TASK predicts that an O vacancy near the interface of SiO2 on the polar faces of GaN (1.2 Å into the amorphous SiO2 from interface 1, the Ga face, (0001), of GaN against SiO2) (remark: one site in one model; a metastable level in HSE06; the same calculation in HSE06 missed its lab check) has a thermodynamic charge transition level ε(+2/+1) referenced to the GaN valence band maximum of 1.99 eV and a thermodynamic charge transition level ε(+1/0) referenced to the GaN valence band maximum of 1.45 eV.
r2SCAN ΔSCF predicts that a Ti atom (bonded to 1 H at 1.75 Å and 6 N at 2.12 to 2.27 Å; bonded to the added H; 4.3 Å into the electrode from the electrode's outer plane) at interstitial H (3.3 Å into the electrode from the electrode's outer plane) in a stack of TiN(001)/m-ZrO$_2$(010)/TiN(001) (+5.5 O/nm²) (remark: atoms' shifts narrowly missed their lab check; one small model of the interface; a lower structure may be missing) has a Ti 2p core-level shift relative to the same atom in the defect-free structure of 0.00 eV.